DFT results

- half-Heusler SnAuSc: MACE-MPA-0 (machine-learned potential) v_L (polycrystal) 3.868 km/s, isotropic aggregate V_S 2.009 km/s, Debye temperature Θ_D from the average sound velocity 234.6 K
- LuCs3Br6 (space group #225), at 1 gigapascals: RPBE effective mass of electrons 0.36 m_e